Calculated properties

BiF7Ga2O (Imm2) by AFQMC on the volume (with the RPA's size correction) → AFQMC bulk modulus 64 GPa, AFQMC atomic volume 14.18 Å3/atom, relative change in cell volume on going from DFT to auxiliary-field QMC 0.1 %